Computed values

Within ωB97M-V with measured sublimation enthalpies and rev-vdW-DF2's formation energy of the solid, the reaction Ta(N(CH3)2)5(g) + 2 SiH3CH3(g) → TaSi2(s) + 5 HCN(g) + 9/2 H2(g) + 7 CH4(g) (remark: this method missed its lab check) is found to have a reaction enthalpy at 298 K of 3.25 eV. the fluorine-on-oxygen substitutional defect in InGaZnO₄ (amorphous) (charge state +1, fluoride ion, bond lengths F–Ga 1.87 Å and F–In 2.22 Å) was studied in r2SCAN (remark: a learned potential made the glass), where its highest harmonic wavenumber of the defect's atoms, with the host held equals 437 cm-1 and its Bader charge of that F equals -0.77 e. the gas-phase dissociative electron attachment e⁻ + GaMe2(OPh) → GaMe2 + OPh⁻ was studied in B2GP-PLYP-D3(BJ)//ωB97X-D3(BJ) (remark: not checked against measurements), where its thermochemical threshold energy at 0 K equals 1.33 eV. Within r2SCAN-D4//ωB97X-D3(BJ), the dissociation of ZrH₂Cl into ZrHCl and H in the gas phase (remark: not checked against measurements; a structure keeps a stray imaginary mode) is found to have a bond dissociation energy at 0 K of 3.00 eV. wurtzite GaN with Mg on 8.33% of the cation sites and Sn on 8.33% of the cation sites (stress-free, one quasi-random Ga40Mg4Sn4N48 cell) was studied in PBEsol (remark: the same calculation in HSE06 missed its lab check), where its calculated band gap (counting any defect levels) equals 1.2 eV. Within RPBE on rescaled rev-vdW-DF2 geometries, N in place of one Si atom 4.2 Å below the Si-terminated MnP-type RhSi(011) surface (axes b < a < c, N relaxes off the site) (remark: the same calculation in rev-vdW-DF2 missed its lab check on pure metals) is found to have a substitution energy (N taken from gaseous NH3 minus 3/2 H2, Si returned to solid Si) of 4.92 eV. Within r2SCAN+rVV10, a free-standing rutile (P42/mnm) SnO₂(100) slab with 10 cation layers (clean surface) (remark: this method missed its lab check) is found to have a change from the bulk in the spacing between cation layers 1 and 2 (counted from the surface, mean of both faces) of 1.3 %, a change from the bulk in the spacing between cation layers 2 and 3 (counted from the surface, mean of both faces) of 0.2 %, a change from the bulk in the spacing between cation layers 3 and 4 (counted from the surface, mean of both faces) of 0.2 %, a change from the bulk in the spacing between cation layers 4 and 5 (counted from the surface, mean of both faces) of 0.2 % and a change from the bulk in the spacing between cation layers 5 and 6 (counted from the surface, mean of both faces) of 0.2 %. Within PBEsol, polar orthorhombic (Pca21) HfO₂ with La on 6.25% of the cation sites and compensating vacancies on 1.56% of the O sites (zero external stress, single Hf₃₀La₂O₆₃ SQS cell, concerted ferroelectric switching by O migration across the cation layers via Pbcm) (remark: the same calculation in r2SCAN+rVV10 missed its lab check; real films switch at far lower fields) is found to have an intrinsic coercive field from the path's steepest slope (forward) of 17.9 MV/cm and an intrinsic coercive field from the path's steepest slope (backward) of 17.8 MV/cm. Within r2SCAN, Zr diffusing interstitially in polar orthorhombic HfO₂ (Pca2₁) (path: the lowest for long-range travel along one line, charge +4) (remark: depends on the cell's size; a rival form or path lies close; not checked against measurements) is found to have a migration volume (positive if pressure raises the barrier) of -4.0 Å³, a slope of the migration barrier with tensile biaxial strain in the (001) plane of 80 meV/% and a slope of the migration barrier with tensile strain under uniaxial stress along [100] of 29 meV/%. diffusion of the interstitial N along the Σ3 (111)[1-10] symmetric tilt grain boundary in CsCl-type RhAl was studied in RPBE (remark: not checked against measurements), where its migration barrier (along [1-10]) equals 0.38 eV, its migration barrier (along [11-2]) equals 0.38 eV, its migration barrier in the easiest direction minus the bulk's equals 0.23 eV and its migration barrier in the easiest direction minus the bulk's, plus the segregation energy equals -0.84 eV. Rh₂O₃(II) was studied in rev-vdW-DF2, where its highest phonon frequency, without LO-TO splitting equals 636 cm-1, its zero-point energy equals 0.074 eV/atom and its vibrational entropy at 298 K per mole of formula units equals 76.8 J/(mol K). Within r2SCAN, one impact of a neutral 15 eV He atom on clean (100)-oriented tungsten surface (incident along the normal, on a line that passes 0.77 Å from W at the top and 1.23 Å from W 1.5 Å below the top, slab at 0 K, at the moment of the greatest force on the projectile) (remark: not checked against measurements; one trajectory, not a mean) is found to have a potential energy (relative to the slab at rest and the projectile far away) of 9.76 eV. An ordered monolayer of the alkyne C14H26 (R-C≡CH → RCC* + ½ H2, R = dodecyl) on bare (100)-oriented copper surface (grafting density 5.26 molecules/nm², 2 per simulation cell) was studied in r2SCAN+rVV10 on rev-vdW-DF2 geometries (remark: this kind of calculation missed its lab check; such changes were mostly too negative), where its change in work function on coating equals -2.03 eV. Within scalar-relativistic r2SCAN, a neutral Cl atom interacting with a neutral Ru atom in vacuum (chlorine projectile, ruthenium target at rest, energies in the laboratory system, classical scattering by the repulsive branch of the lowest state identified) (remark: not checked against measurements) is found to have a nuclear stopping cross section (at 135 eV) of 193 eV Å², a nuclear stopping cross section (at 405 eV) of 367 eV Å², a nuclear stopping cross section (at 1351 eV) of 643 eV Å² and a nuclear stopping cross section (at 4052 eV) of 937 eV Å². Within r2SCAN, the Σ51 (551)[1-10] symmetric tilt grain boundary in fcc Rh is found to have a radius of the largest interstitial hole, to the nearest nucleus of 2.05 Å. A surface Zr atom (bonded to 6 O and H; 1.3 Å below the adsorbate-free surface's top heavy atom) beside intact adsorbed HfCp(NMe2)3 on clean m-ZrO₂(1̄11) (coverage = 0.75/nm2) was studied in r2SCAN on r2SCAN+rVV10 geometries (remark: less sure, as electrons probably drifted into a level that the hole pulls down), where its Bader charge of Zr (with the core hole, counting its charge) equals 2.61 e. Within PBEsol, polar orthorhombic (Pca21) HfO₂ with Y on 6.25% of the cation sites and compensating vacancies on 1.56% of the O sites ((001) film, biaxial strain ε = -1%, one quasi-random cation arrangement in a Hf₃₀Y₂O₆₃ cell) (remark: not checked against measurements) is found to have a calculated band gap (counting any defect levels) of 3.4 eV. Hf on Si's site at the double Shockley stacking fault (6,2) on (0001) in SiC (P63mc) (4H polytype, Zhdanov numbers counted towards the Si face, charge 0) was studied in PBEsol on rescaled r2SCAN geometries (VASP) (remark: not checked against measurements), where its segregation energy (on the site nearest the fault plane, negative if bound, from the bulk's cubic site) equals 0.156 eV and its segregation energy (on the lowest site near the fault, negative if bound, from the bulk's cubic site) equals 0.152 eV. Within r2SCAN, interstitial W in WAl₅ (P6₃22) (remark: not checked against measurements; its lowest form is W on Al's site plus Al interstitial; may depend on the cell's size) is found to have an effective formation energy (stoichiometric crystal at 300 °C) of 6.25 eV and a binding energy (positive if they attract) (W on Al's site and Al interstitial) of 0.25 eV. Within LAK, an O vacancy in an Ru(0001)–a-SiO₂–Ru(0001) sandwich containing 1.1 surplus O atoms per nm² (2.0 Å from the outermost atomic plane of the electrode at interface 1, coordinated by 1 Ru and 1 Si, 10.5×10¹³ cm⁻²) (remark: one site in one model; not checked against measurements) is found to have a formation energy at the electrode's Fermi level (against O2 molecules) of 3.51 eV, a scavenging energy to move this site's O into the electrode (negative if favourable) (between the electrode's inner atoms) of 4.38 eV and an energy to move this site's O to the nearer interface (negative if favourable) of 0.44 eV. Within transition-state theory on HSE06-D3(BJ)//r2SCAN+rVV10, MoOF4 adsorbed on amorphous Al2O3 with 7.2 OH per nm² (1.11 nm² cell, gas at 10 Pa) (remark: not checked against measurements; one patch of a glass that a learned potential made; the reference surface relaxed to a lower form; the slab has a lower form) is found to have a log10 of the equilibrium fractional coverage by the intact molecule, ignoring reactions (250 °C) of 0.0. Within LDA, Al/Ta co-doped tetragonal ZrO₂ (P42/nmc) with 12.5% Al and 12.5% Ta on the cation sites (σ = 0, single SQS configuration, Zr₂₄Al₄Ta₄O₆₄) (remark: the same calculation in r2SCAN+rVV10 missed its lab check; the tetragonal cell is distorted, and is tetragonal only on average) is found to have an energy relative to the polar Pca21 phase of -25.3 meV per formula unit. Within HSE06 on r2SCAN geometries, a Zn atom (bonded to 3 O; to 4 O without the defect; 2.37 Å from the defect) at an O vacancy holding one H (charge +1; as H on metal; the missing O was bonded to 1 In, 1 Ga and 1 Zn; nearest metals Ga at 1.8 Å, In at 2.1 Å, Zn at 2.4 Å, In at 3.2 Å and Zn at 3.3 Å) in amorphous mixed oxide of indium, gallium and zinc in the atomic proportions 4:2:3 (remark: such values missed their lab check; a learned potential made the glass) is found to have a quadrupole coupling C_Q of ⁶⁷Zn of 53.4 MHz. An O atom (bonded to 1 Ga and 3 Zn; 3.90 Å from the defect) at an O vacancy holding one H (charge +1; as H on metal; the missing O was bonded to 4 Zn; nearest metals Zn at 2.0 Å, Zn at 2.0 Å, Zn at 2.0 Å, Zn at 3.0 Å and Zn at 3.4 Å) in amorphous In-Ga-Zn oxide (In:Ga:Zn = 1:1:4) was studied in r2SCAN (remark: not checked against measurements; a learned potential made the glass; without the cell's charged background, about 0.2 eV higher per unit of positive charge; with the core hole its sign may differ), where its initial-state O 1s binding-energy shift (relative to its element's mean in the defect-free film) equals 0.12 eV and its initial-state O 1s binding-energy shift (relative to the same atom without the defect) equals -0.23 eV.